When the 11 O atoms (those within 4 Å of the defect) at an O vacancy (charge 0; the missing O was bonded to 3 In; nearest metals In at 1.3 Å, In at 1.7 Å, In at 3.4 Å, Zn at 3.5 Å and In at 3.5 Å) in a-In-Zn-O (cation ratio In:Zn = 2:1) is calculated with DFT-r2SCAN (remark: not checked against measurements; a learned potential made the glass; the structure isn't a minimum in HSE06; it may ionize in a larger cell; includes a lasting rearrangement of the glass), the average initial-state O 1s BE shift vs. the same atoms in the defect-free cell is -0.28 eV. We ran DFT-r2SCAN on the 15 O atoms (those within 4 Å of the defect) at an O vacancy holding one H (charge -1; as H on metal; the missing O was bonded to 2 Ga and 1 Zn; nearest metals Ga at 1.3 Å, Ga at 1.7 Å, Zn at 2.1 Å, Ga at 3.0 Å and Ga at 3.5 Å) in amorphous In-Ga-Zn-O (In:Ga:Zn = 1:4:1) (remark: not checked against measurements; a learned potential made the glass; metals trap two of the electrons, and in HSE06 such forms are almost never as stable as charge +1; without the cell's charged background, about 0.2 eV higher per unit of positive charge) and found that its average initial-state O 1s BE shift vs. the same atoms in the defect-free cell is 0.03 eV. We ran DFT-r2SCAN on the 11 O atoms (those within 4 Å of the defect) at an O vacancy (charge 0; the missing O was bonded to 4 Zn; nearest metals Zn at 1.5 Å, Zn at 1.7 Å, Zn at 2.4 Å, Zn at 2.9 Å and Zn at 3.0 Å) in a-Ga-Zn-O (cation ratio Ga:Zn = 1:5) (remark: not checked against measurements; a learned potential made the glass; includes a lasting rearrangement of the glass) and found that its average initial-state O 1s BE shift vs. the same atoms in the defect-free cell is 0.09 eV.